Calculated properties

triclinic TlPdF6 (P-1, #2)
functional: r²SCAN
valence-band separation Ev1 − Ev2 within the VBM spin channel: 0.79 eV

triclinic Pb2B2O5 (P1, #1)
functional: r²SCAN
valence-band separation Ev1 − Ev2: 0.13 eV

monoclinic IrSe2 (C2/m, #12)
functional: r²SCAN
Fermi-level DOS projected onto Ir 5d orbitals (per eV per Ir atom): 0.25
Fermi-level DOS projected onto Se 4p orbitals (per eV per Se atom): 0.18

tetragonal ZrNbGe2Sb2 (P4mm, #99)
functional: r²SCAN
lightness in the CIE L*a*b* color space: 77
color coordinate a*: -1
b* (CIELAB color): -3
CIE 1976 a,b chroma: 3